Calculations on SrPtSb (space group P-6m2) with GGA-PBEsol yield a density of states within about 0.4 eV of the Fermi level of 0.487 states/eV per atom and a highest zone-centre vibration of the computed cell of 198.9 cm⁻¹.

Calculations on rock-salt ThSb with DFT-LDA yield a density of states within about 0.2 eV of the Fermi level of 0.761 states/eV per atom and a mean Fermi velocity of 5.901 10⁵ m/s.

Calculations on the (11-20) surface of GaAlN2 (space group R3m) (4.7 Å film) with GGA-PBE yield a mean distance to the nearest neighbour of 1.846 Å, a distance between the film's outermost nuclei of 3.308 Å and a shortest distance between two atoms of 1.805 Å.

With revPBE, we obtain for the (001) LiCu₂F₅ surface (space group Cmcm) (slab thickness = 4.9 Å) a density of states within about 0.2 eV of the Fermi level of 0.608 states/eV per atom and a largest spin moment on one atom of 0.003 μB.

Calculations on the (100) InAlP₂ surface (space group P-4m2) (slab thickness = 10.0 Å) with HSE06@PBE yield a calculated smallest direct gap of 2.094 eV. As measured, Al0.5In0.5P (alloy, F-43m) has a smallest direct gap of 2.61 eV (film, 6e+17 carriers per cm³, p-type cladding layer in laser structure, photoreflectance).

Calculations on a neutral vacant B site in cristobalite-type BPO₄ (supercell of 48 atoms) with PBE+D3 yield a net spin moment of the cell of 3 μB and a largest spin moment on one atom of 0.621 μB.

Calculations on the (111) Ba₂Si surface (space group Fm-3m) (slab thickness = 18.5 Å) with GGA-PBEsol yield an ionization potential of 1.97 eV.

Calculations on a two-dimensional structure of WMoSe₄ (space group C2/m) (2-layer) with HSE06 hybrid DFT yield an electron affinity of 3.72 eV.

Calculations on the (11-20) surface of 1H-CaAlSi (space group P-6m2) (4.2 Å film) with r2SCAN meta-GGA (remark: doubtful: it includes the strain energy of another functional's geometry) yield a surface energy of 1.10 J/m².

With GGA-PBEsol, we obtain for Sr at the Th position in ThSc₃As₄ (space group Pm-3m) (1 out of 4) a density of states within about 0.4 eV of the Fermi level of 0.218 states/eV per atom.

Calculations on Pb substituting for Mo in Mo (space group Im-3m) (1 in 32) with GGA-PBE yield a density of states within about 0.4 eV of the Fermi level of 0.636 states/eV per atom.

With DFT-LDA, we obtain for ZrTi₄N₅ (space group I4/mmm) a lattice constant a of 3.020 Å, a lattice constant c of 21.24 Å, a density of 6.050 g/cm³, a mean distance to the nearest neighbour of 2.067 Å and a shortest distance between two atoms of 2.039 Å.

Calculations on a neutral vacant Cu site in Cu₃TeS₃Cl (space group R3m) (pure-element reservoirs, 32-atom supercell) with PBE+D3 (remark: doubtful: it includes the strain energy of another functional's geometry) yield a formation energy of 0.55 eV.

Calculations on a neutral vacant Te site (next to 2 Ge and 4 Sn) in SnGeTe₂ (space group P4/mmm) (pure-element reservoirs, 32-atom supercell) with GGA-PBEsol (remark: doubtful) yield a formation energy of 1.90 eV.

With DFT-LDA, we obtain for the (10-10) surface of ZrTiN2 (space group R-3m) (4.5 Å film) a work function of 3.69 eV.

Calculations on HfTiW₂O₈ (space group P1) with LAK (remark: doubtful: it includes the strain energy of another functional's geometry) yield an energy of mixing from HfWO4 and TiWO4 in the Pc structure of 2.835 meV/atom.